Calculated properties

compound & symmetry & case & theory & remark & result \\
\hline
O vacancy near the interface of amorphous Al$_{2}$O$_{3}$ on monolayer MoS$_{2}$ & - & d = 3.8 Å from interface 2 into a-Al$_{2}$O$_{3}$, local coordination 3 × Al & r2SCAN+rVV10 & one site in one model; shallow levels aren't counted; a nearby site is lower; a lower state of another sort isn't counted; a lower structure may be missing & charge state of lowest formation energy for E$_{F}$ at the MoS$_{2}$ monolayer VBM 2 e; lowest-energy charge state when the Fermi level is at the conduction band edge of the MoS$_{2}$ monolayer 1 e \\
OH-terminated m-HfO$_{2}$(-111) (terminal OH: 2.3 nm⁻², bridging OH: 2.3 nm⁻²) & - & surface O atom (bonded to 3 Hf, and to Si of the adsorbate; 1.4 Å below the adsorbate-free surface's top heavy atom) beside the adsorbed product of the step O-SiH2(NEt2)* + H2O → O-SiH2(OH)* + HNEt2 (earlier: SiH2(NEt2)2 binds at O-H and loses NEt2 as HNEt2), surface concentration Γ = 0.76 nm⁻² & r2SCAN on r2SCAN+rVV10 geometries & the product may have lower forms & Bader atomic charge q(O) in the electronic ground state -1.48 e; atoms-in-molecules (AIM) charge on O with the core vacancy present and its charge counted -0.89 e \\
indium zinc oxide (amorphous, 1 In per 3 Zn) & - & metal atom (of those within 4 Å) whose 1s level changes most at an O vacancy (charge +2) & r2SCAN ΔSCF & not checked against measurements; a learned potential made the glass; without the cell's charged background, about 0.2 eV higher per unit of positive charge; some sites include a lasting rearrangement of the glass & average Zn 2p binding energy shift for 31 sites occupied by Zn, with respect to the Zn average in the defect-free film 0.50 eV; Zn 2p BE shift vs. the defect-free film's Zn mean (lowest of 31 Zn sites) 0.01 eV; Zn 2p chemical shift with respect to the average Zn 2p binding energy in the defect-free film, highest of 31 sites where that atom is zinc 0.94 eV; average Zn 2p chemical shift for zinc bonded to 3 O (18 sites, relative to the mean zinc binding energy in the defect-free film) 0.65 eV; average Zn 2p chemical shift for zinc bonded to 4 O (13 sites, relative to the mean zinc binding energy in the defect-free film) 0.30 eV \\
NH$_{3}$* → NH$_{2}$* + H* on Cp-precovered Ru(10-15) (1.8 Cp/nm²) & - & periodic surface cell of 1.69 square nanometres & harmonic transition-state theory on optB88-vdW//rev-vdW-DF2 & the same calculation in rev-vdW-DF2 missed its lab check on clean surfaces' barriers; any barrier to entering the layer is left out & log10 of the reactive sticking coefficient at 300 °C, neglecting site blocking by the layer -0.8 \\
TiB2 & P6/mmm & dissolved Cd, rich limits set by the pure elements or spontaneous vacancies, ignoring other compounds & PBEsol on r2SCAN geometries & not checked against measurements; may not be converged with the cell's size; this route is in doubt & activation energy for interstitial diffusion at equilibrium under Ti-rich conditions, referenced to the most stable site 9.04 eV; activation energy for interstitial diffusion at equilibrium under B-rich conditions, referenced to the most stable site 12.02 eV \\
GaAlSb$_{2}$ & P-4m2 & substitutional As impurity at the Ga site (As$_{\mathrm{Ga}}$), ordered alloy & DD-RSH-CAM & a charge may not be stable; spin-orbit coupling matters here, and is left out & (1+/2+) CTL above the VBM 0.17 eV; (1+/2+) CTL below the CBM 1.00 eV \\
Si$_{2}$CN$_{4}$ & Aea2 & substitutional In impurity at the C site (In$_{\mathrm{C}}$), μ$_{i}$ = μ$_{i}$(pure element) for every species & rev-vdW-DF2 with HSE06 band edges & not converged with the cell's size; not checked against measurements & defect formation energy with E$_{F}$ halfway between the VBM and CBM 3.65 eV; energetically most favorable charge state, Fermi level halfway between VBM and CBM -1 e \\
single Pt adatom at a close-packed step on the Ta(110) surface & - & - & PBEsol & the same calculation in r2SCAN+rVV10 missed its lab check on metal adatoms & step-foot adsorption energy, E$_{ads}$ = E(slab+atom) − E(slab) − E(atom) -8.124 eV \\